{"compound": "WVO4 (0 0 1)", "space_group": "P-42_1m, tetragonal", "system": "11.1 Å thick film", "method": "HISS", "remark": "doubtful: it includes the strain energy of another functional's geometry", "E_surf [J m-2]": -0.54}
{"compound": "TiMoCu", "space_group": "P4/nmm", "system": "(100) surface, 6.2 Å film", "method": "EAM (force field)", "E_surf [J m-2]": 1.95}
{"compound": "MgNiSi (0 1 0)", "space_group": "Pnma, orthorhombic", "system": "11.9 Å thick film", "method": "DFT-r2SCAN", "E_surf [J m-2]": 1.53}
{"compound": "Sc3RuGa2Al3 (10-10)", "space_group": "P-62m, hexagonal", "system": "22.9 Å thick film", "method": "HSEsol", "remark": "doubtful: it includes the strain energy of another functional's geometry", "E_surf [J m-2]": 1.79}
{"compound": "CoCu2Al4 (0 1 0)", "space_group": "Cm, monoclinic", "system": "4.1 Å thick film", "method": "HISS", "remark": "doubtful: it includes the strain energy of another functional's geometry", "E_surf [J m-2]": 1.25}
{"compound": "MgZrIrAl (1 1 0)", "space_group": "F-43m, cubic", "system": "4.5 Å thick film", "method": "DFT (LDA)", "remark": "doubtful: it includes the strain energy of another functional's geometry", "E_surf [J m-2]": 1.57}
{"compound": "In2SnO5 (0 0 1)", "space_group": "Cmcm, orthorhombic", "system": "15.7 Å thick film", "method": "SG4", "remark": "doubtful: it includes the strain energy of another functional's geometry", "E_surf [J m-2]": 1.09}
{"compound": "RhAg2F8 (1 0 0)", "space_group": "C2/m, monoclinic", "system": "14.5 Å thick film", "method": "AM05", "remark": "doubtful: it includes the strain energy of another functional's geometry", "E_surf [J m-2]": 0.19}